Calculated properties

At the HSE06 level, Y5Ga3N8 (C222) (on the lattice of Sc5Ga3N8) shows an energy at which optical absorption first reaches 10 per micrometre of 3.022 eV, a reflectivity R(λ = 589 nm) of 25.07 %, a 589 nm refractive index of 2.999, an Im(ñ) at 589 nm of 0.127, a 193 nm refractive index of 2.607 and an Im(ñ) at 193 nm of 1.241.
According to PBEsol, monoclinic CdCu₂SiSe₂Te₂ (C2) (-3% uniaxial strain parallel to [001]) has a volume per atom of 24.4 Å^3/atom.
At the r2SCAN level, rhombohedral Al₂Ga₃InN₆ (R3) (biaxial ε_∥ = -2%, (11-20) plane) shows a lattice constant a of 5.515 Å, a length of lattice vector c of 15.29 Å, a ρ_calc of 5.622 g/cc, a mean nearest-neighbour (NN) spacing of 1.911 Å, a shortest bond length from In to its first coordination sphere of 2.104 Å and a distance from indium to the furthest atom in its first coordination sphere of 2.123 Å.
According to PET-OMAD-S (machine-learned potential), monoclinic ReMoTe₄ (P2₁/m) (remark: doubtful: it includes the strain energy of another functional's geometry) has an E_form of -0.09 eV/atom.
According to vdW-DF-cx, monoclinic C₃₄H₁₆ (P2₁/c) (biaxial ε_∥ = -2.25%, (001) plane) has a hole effective mass m_h* harmonically averaged over directions of 3.045 m_0.
At the vdW-DF-cx level, MnBr3 (R-3) (spins ferromagnetic) shows a max. atomic spin moment m_s of 3.869 μB.
According to MACE-MPA-0 (machine-learned potential), orthorhombic GaLi₃Zr₂ (Fmmm) has a lowest zone-center optical phonon frequency (negative if imaginary) of 58.83 cm-1.
According to HSE06, Rb2SiSb2 (Ibam) (+1% biaxial strain in the (010) plane) has a calculated VBM–CBM gap of 1.19 eV.